DFT results

r2SCAN+rVV10 gives CaHBr (space group P4/nmm, #129) an ω<sub>max</sub>(Γ) without LO-TO splitting of 1042 1/cm, a position of the strongest Raman peak of 101 1/cm, a Raman efficiency of the most intense line above 50 cm⁻¹ of 159.7 10⁻⁹ per cm and steradian, a total Raman scattering efficiency above 50 cm⁻¹ (excluding LO modes) of 221.4 10⁻⁹ per cm and steradian and an area of the strongest Raman peak normalized to the total area above 50 cm⁻¹ (LO phonons omitted) of 72 %.

r2SCAN predicts that Mg<sub>5</sub>Sc<sub>3</sub> (space group Im-3m, #229) has a formation enthalpy of 0.0 eV per atom.

r2SCAN+rVV10 predicts that HgAu<sub>2</sub>P<sub>2</sub> (space group Cmcm, #63) has a formation enthalpy of -0.2 eV per atom.

r2SCAN+rVV10 predicts that pseudocubic In<sub>2</sub>CdSe<sub>4</sub> has a density ρ of 5.46 g cm⁻³, an E<sub>compound</sub> − E<sub>competing</sub> phases of -21 meV per atom and an atomization energy per atom of 3.20 eV per atom. Experiment gives it a density of 5.54 g/cm³ (direct experimental density, not x-ray).

r2SCAN predicts that Ga<sub>2</sub>Nb<sub>5</sub>ScSi<sub>2</sub> (space group Amm2, #38) has a density ρ of 7.03 g cm⁻³, an E<sub>compound</sub> − E<sub>competing</sub> phases of 53 meV per atom, an atomization energy per atom of 5.73 eV per atom and a density of states at the Fermi level of 0.39 per eV per atom.

HSE06 gives KSrBiZrO6 (space group F-43m) a calculated lowest direct bandgap of 3.33 eV, a calculated fundamental gap including spin–orbit effects of 3.33 eV, a density ρ of 6.14 g cm⁻³ and an E<sub>compound</sub> − E<sub>competing</sub> phases of 25 meV per atom.

r2SCAN+rVV10 predicts that Cs2NaRhF6 (space group Fm-3m) has a magnetization M of 0.0 μ_B/atom.

r2SCAN predicts that Ca2RhH7 (space group R-3m) has a formation enthalpy of -0.6 eV per atom.